Task: estimate the HSE result for interstitial Pt in In4AsP3 (P-43m) (an ordered alloy).
Answer: distance from the Pt atom to its nearest neighbour, P (charge +1) 2.30 Å